Calculated properties

rMS-RPBEl predicts that Al$_{2}$Au$_{2}$Ba (space group #12) (at 0.5 GPa) (remark: doubtful: it includes the strain energy of another functional's geometry) has a relative enthalpy ΔH vs. the P4/nmm polymorph of 62.93 meV per atom.